Simulation summary

According to transition-state theory on HSE06-D3(BJ)//r2SCAN+rVV10, the reaction O-H* + SiMe2(NMe2)2 → O-SiMe2(NMe2)* + HNMe2 (with further changes of bonds; SiMe2(NMe2)2 = bis(dimethylamino)dimethylsilane) on amorphous WO3 with an OH density of 4.1 nm⁻², as a model of native W oxide (10 Pa gas pressure, 1.46 nm² cell) (remark: r2SCAN+rVV10 missed its lab check on sticking probabilities; a lower path may exist; one patch of a glass that a learned potential made; other bonds change too; the saddle may be that of another motion) has a log10 of the reverse rate constant in s⁻¹ (250 °C) of 3.1 and a log10 of the reaction probability per collision (250 °C) of 0.0.
At the PBEsol on HSE06 geometries level, F on O's site next to a vacancy of Zn in wurtzite ZnO [P63mc] (charge 0, spin 1/2, about C1 symmetry, nucleus: O with 3 Zn at 1.89 Å, 3.53 Å from the atom with the most spin) shows an isotropic ¹⁷O hyperfine coupling a of -4.71 MHz, an axial ¹⁷O hyperfine coupling b (A∥ = a + 2b) of -11.5 MHz, a quadrupole coupling eQVzz/h of ¹⁷O of 2.75 MHz and a net spin on the atom (in its Voronoi cell) of 0.076 electrons.
According to r2SCAN + Landauer transport, the asymmetric 64° grain boundary (-1 -3 5)/(-2 0 1) in MnP-type NiSi (remark: this method missed its lab check on pure metals' clean boundaries) has a specific resistance of 2.32 fΩ m², a mean electron reflection probability (incident from the (-1 -3 5) grain) of 55.3 %, a mean electron reflection probability (incident from the (-2 0 1) grain) of 60.8 % and a Landauer conductance per area of 0.2506 ×10¹⁵ S/m².
According to ωB97M-V//r2SCAN+rVV10, the reaction WF6 → WF5* + F* at a full inhibitor layer of acetic acid (bound by AcOH + OH* → C2H3O2* + H2O; 5.4 per nm²), less one molecule per cell, on a-Al2O3 (7.2 OH/nm²) (supercell area of 1.11 nm²) (remark: not checked against measurements; a product has no bond to the surface, and might desorb; a surface atom is drawn up, over an unknown barrier; one patch of a glass that a learned potential made; the reference layer relaxed to a lower form; the slab has a lower form) has a reaction energy (from the separated reactants to the adsorbed products) of -0.27 eV.
According to transition-state theory with Eckart tunneling on PW6B95-D3(BJ)//ωB97X-D3(BJ), the gas-phase reaction Hf(CH3)2Cp2 + SiH3OH → Hf(OSiH3)(CH3)Cp2 + CH4 (second reactant: a molecular model of a lone silanol, in its smallest model; surface modeled: silica) (remark: not checked against measurements) has a log10 of the rate constant in cm³ molecule⁻¹ s⁻¹ (100 °C, high-pressure limit) of -17.6, a log10 of the rate constant in cm³ molecule⁻¹ s⁻¹ (200 °C, high-pressure limit) of -17.3, a log10 of the rate constant in cm³ molecule⁻¹ s⁻¹ (300 °C, high-pressure limit) of -17.1 and a log10 of the rate constant in cm³ molecule⁻¹ s⁻¹ (400 °C, high-pressure limit) of -17.0.
According to r2SCAN meta-GGA, an In atom (bonded to 6 O; 3.38 Å from the defect) at interstitial H (charge -1; as H on metal; nearest metals Ga at 1.6 Å, Ga at 2.2 Å, Ga at 3.2 Å, Ga at 3.3 Å and In at 3.4 Å) in amorphous indium gallium zinc oxide with an atomic ratio of In:Ga:Zn = 1:4:1 (remark: such values missed their lab check, which had only other elements; a learned potential made the glass; usually not the lowest form at this charge; includes a lasting rearrangement of the glass) has a quadrupole coupling C_Q of ¹¹⁵In of -339 MHz and a field-gradient asymmetry η of 0.33.
At the ωB97M-V/C-PCM//B3LYP-D4 level, the aqueous cleavage of the Si-Si bond of SiHF2-SiH3 (a cluster model of silicon) by HF (3 further explicit waters, etchant at 1 mol/L, associative path) (remark: this method missed its lab check; the change with temperature is unreliable) shows a log10 of the Eyring rate per bond in s⁻¹ (80 °C, 1 mol/L of etchant) of -1.4.
According to ωB97X-D3(BJ), the product complex of the gas-phase ligand exchange Ti(N(CH3)2)4 + Al(CH3)3 → Ti(N(CH3)2)3(CH3) + Al(N(CH3)2)(CH3)2 (singlet state) has a Ti-N distance (bond that the reaction breaks) of 2.32 Å, a Ti-N Mayer bond order (bond that the reaction breaks) of 0.35, a Al-C distance (bond that the reaction breaks) of 3.90 Å, a Al-C Mayer bond order (bond that the reaction breaks) of 0.00, a Ti-C distance (bond that the reaction forms) of 2.11 Å and a Ti-C Mayer bond order (bond that the reaction forms) of 1.26.
At the PBE0-D3(BJ)//ωB97X-D3(BJ) level, gaseous SiCl3(NEtMe) (name: trichloro(ethylmethylamino)silane) (remark: not checked against measurements) shows a vertical ionization energy of 8.85 eV, an adiabatic ionization energy of 8.29 eV, an adiabatic electron affinity of 0.30 eV and an anion vertical detachment energy of 2.44 eV.
At the PBE0-D3(BJ)//ωB97X-D3(BJ) level, gaseous Co(CO) (name: carbonylcobalt) shows a vertical ionization energy of 6.99 eV and an adiabatic ionization energy of 6.79 eV.
At the r2SCAN+rVV10 level, initially bare amorphous InGaZnO4, after replacing 1.7 O per nm² by 2 Cl each (1.16 nm² cell) (remark: from a provisional projection; one patch of a glass that a learned potential made) shows a mean ICOHP of the intact back bonds to O before the modification (surface Zn bonded to 1 Cl of the added atoms) of -1.87 eV and a mean ICOHP of the intact back bonds to O after the modification (surface Zn bonded to 1 Cl of the added atoms) of -1.83 eV.
At the rev-vdW-DF2 level, an ordered monolayer of the thiol C10H5F17S (R-SH → RS* + ½ H2, R = 1H,1H,2H,2H-perfluorodecyl) on Mo(110) (clean surface) (packing density 2.38 molecules/nm², 1 per supercell) shows a number of gauche bonds in the tails of 0 per cell, a mean number of bonds to the surface of 3 per molecule and a mean bond length from the molecule's S to the surface's Mo of 2.46 Å.
At the r2SCAN meta-GGA level, Gd-substituted wurtzite GaN (8.33% cation-site substitution) ((0001) film, ε_xx = ε_yy = -3%, single SQS cell (Ga44Gd4N48)) (remark: the same calculation in r2SCAN+rVV10 missed its lab check) shows an optical permittivity perpendicular to c of 5.47 and an optical permittivity along c of 5.84.
At the transition-state theory on optB88-vdW//r2SCAN+rVV10 level, (cyclopentadienyl)tris(dimethylamido)hafnium adsorbed on a full inhibitor layer of butanal (bound by butanal → C4H8O*; 0.9 per nm²) on a-Si3N4 with 4.3 NH2/nm² and 4.3 NH/nm² (supercell area of 1.16 nm²) (remark: not checked against measurements; one patch of a glass that a learned potential made; the slab has a lower form; with estimated vibrations) shows a Arrhenius activation energy of molecular desorption (250 °C) of 1.27 eV, a log10 of the rate constant of molecular desorption in s⁻¹ (150 °C) of 3.9, a log10 of the rate constant of molecular desorption in s⁻¹ (250 °C) of 6.8 and a log10 of the rate constant of molecular desorption in s⁻¹ (350 °C) of 8.8.
According to r2SCAN+rVV10, polar orthorhombic (Pca21) Hf0.5Zr0.5O2 with Nb on 12.5% of the cation sites and compensating vacancies on 3.12% of the cation sites (stress-free, one quasi-random Zr14Hf13Nb4O64 cell, single domain, axis 1 the long one and 3 along the polarization as counted from fluorite) (remark: not checked against measurements) has a piezoelectric constant d33 of -3.2 pm/V, a piezoelectric constant d31 of -5.7 pm/V, a piezoelectric constant d32 of -4.1 pm/V, a piezoelectric constant d15 of -4.1 pm/V, a piezoelectric constant d24 of 5.4 pm/V and a piezoelectric constant d33,f of a clamped film (along c) of -5.86 pm/V.
At the a collision-limit estimate on PBE0-D3(BJ) with Lindemann falloff level, the gas-phase reaction Al(C2H5)2(CH3) → Al(C2H5)(CH3) + C2H5 (remark: not checked against measurements) shows a log10 of an upper bound on the rate constant in s⁻¹ (300 °C, in 100 Pa of N2) of -8.0.
At the HSE06 hybrid DFT level, a substitutional calcium impurity in diamond-cubic Ge (charge state -2, Ca relaxed off-center, resembling an interstitial–vacancy pair) (remark: its small supercell probably lowers the symmetry; from a small supercell, whose images affect the defect strongly) shows an on-site force constant of Ca (softest direction) of 3.4 eV/Å², an on-site force constant of Ca (intermediate direction) of 3.9 eV/Å² and an on-site force constant of Ca (stiffest direction) of 9.1 eV/Å².
At the optB88-vdW//rev-vdW-DF2 level, the reaction SiOC(CH3)(CHC(CH3)(O))* → acac* + Si* on Si-terminated NiSi2(111) (acac: acetylacetonate) (remark: not checked against measurements) shows a reaction energy (each species adsorbed separately) of 0.23 eV.
According to PBE0-D3(BJ)//ωB97X-D3(BJ), the gas-phase EI fragmentation pathway Fe(NO)2 + e⁻ → [Fe(NO)]⁺ + NO + 2e⁻ (remark: not checked against measurements) has a thermochemical threshold energy at 0 K of 9.69 eV.
At the optB88-vdW//r2SCAN+rVV10 level, the reaction [C4H9O3P]H* + MoOCl4 → [C4H9O3P]MoOCl3* + HCl at a full inhibitor layer of butylphosphonic acid (bound by BuPO3H2 → PC4H10O3* + ½ H2; 5.6 per nm²) on clean (100) surface of TiN (supercell area of 1.78 nm²) (remark: not checked against measurements; from a constrained structure, not a true saddle; its electronic state is in doubt; the adsorbed precursor is ionized, so this holds only at about one per cell) shows an activation barrier (from the adsorbed state) of 6.48 eV.
According to r2SCAN+rVV10//rev-vdW-DF2, the reaction cyclo[C(CH3)(O)CHCHCHCH]* → CH3C(O)CHCHCHCH* on Ru(0001) (remark: the same calculation in rev-vdW-DF2 missed its lab check) has an activation barrier from the adsorbed reactant of 0.60 eV.
According to RPBE//rev-vdW-DF2, the reaction CHC* → C2* + H* on Si-terminated Mo5Si3(110) (remark: not checked against measurements) has a reaction energy (each species adsorbed separately) of 0.93 eV.
According to r2SCAN-D4//ωB97X-D3(BJ), the gas-phase dissociative electron attachment e⁻ + Nb(O)Me → NbO⁻ + CH3 (remark: not checked against measurements) has a thermochemical threshold energy at 0 K of 1.58 eV.
At the DFT (PBEsol) level, pseudomorphic Fe on Ag(100) (remark: the same calculation in r2SCAN+rVV10 missed its lab check on wetting) shows an energy per atom to add monolayer 1 from the unstrained bulk metal (negative if it wets) of 1.56 eV, an energy per atom to add monolayer 2 from the unstrained bulk metal of -0.11 eV, an energy per atom to add monolayer 3 from the unstrained bulk metal of 0.07 eV, a change in surface energy from the first monolayer, against the bulk metal of 3.04 J/m², a binding energy per atom of the first monolayer against free atoms (positive if bound) of 4.10 eV and an energy per atom to bury the first monolayer under the substrate's top layer of -0.57 eV.
At the HSE06 hybrid DFT level, a defect pair of a fluorine atom occupying an oxygen lattice site and a vacancy on the nitrogen sublattice in Si2N2O [Cmc2_1, No. 36] (ground-state structure at each charge state q) (remark: not checked against measurements) shows a relaxation volume (charge -1, Fermi level at the valence band top) of -4.2 Å³ and a relaxation volume (charge -1, Fermi level at the conduction band bottom) of -13.4 Å³.
According to CCSD(T)//ωB97X-D3(BJ), the electron-attachment-induced fragmentation of vapor-phase PbCl2 into PbCl⁻ and neutral Cl (remark: not checked against measurements) has a thermochemical threshold energy at 0 K of 2.12 eV.
At the CCSD(T)//ωB97X-D3(BJ) level, the gas-phase ion-pair formation e⁻ + ZrCl(OEt) → ZrCl⁺ + OEt⁻ + e⁻ (remark: not checked against measurements; a ground state's spin is unsure) shows a thermochemical threshold energy at 0 K of 10.28 eV.
According to ωB97M-V//PBE0-D3(BJ), the gas-phase reaction Sn(NMe2)(OH)3 → Sn(OH)3 + NMe2 (remark: not checked against measurements) has a bond dissociation enthalpy at 298 K of 245.3 kJ/mol, a Gibbs energy of reaction at 298 K and 1 bar of 189 kJ/mol, a Gibbs energy of reaction at 500 K and 1 bar of 151 kJ/mol and a Gibbs energy of reaction at 700 K and 1 bar of 115 kJ/mol.
According to LAK on r2SCAN geometries, an O atom (bonded to 2 In, 1 Ga and 1 Zn at 1.92 to 2.35 Å) in amorphous indium gallium zinc oxide with an atomic ratio of In:Ga:Zn = 2:2:1 (defect-free, melt-quenched sample 3) (remark: such values missed their lab check; a learned potential made the glass) has a quadrupole coupling C_Q of ¹⁷O of -2.82 MHz.
At the B2GP-PLYP-D3(BJ)//ωB97X-D3(BJ) level, the gas-phase dissociation Mg(OH)(OEt) → Mg(OH) + OEt (remark: not checked against measurements; a structure keeps a stray imaginary mode) shows a bond dissociation energy at 0 K of 4.04 eV.
At the HSE06 on r2SCAN+rVV10 geometries level, polar orthorhombic Hf0.5Zr0.5O2 (space group 29) with cation-site Gd at 6.25% and compensating O vacancies on 1.56% of the O sublattice ((111) film, ε_xx = ε_yy = -3%, single SQS cell (Hf15Zr15Gd2O63)) (remark: not checked against measurements; 4f levels left out) shows a calculated band gap (counting any defect levels) of 4.8 eV.
At the transition-state theory on optB88-vdW//r2SCAN+rVV10 level, Mo(CO)6 adsorbed on a full inhibitor layer of pyridine (bound by pyridine → C5H4N* + ½ H2; 4.7 per nm²) on bare (110) face of tungsten (supercell area of 1.48 nm²) (remark: not checked against measurements; with estimated vibrations) shows a log10 of the rate constant of molecular desorption in s⁻¹ (150 °C) of 11.3, a log10 of the rate constant of molecular desorption in s⁻¹ (250 °C) of 12.3 and a log10 of the rate constant of molecular desorption in s⁻¹ (350 °C) of 12.9.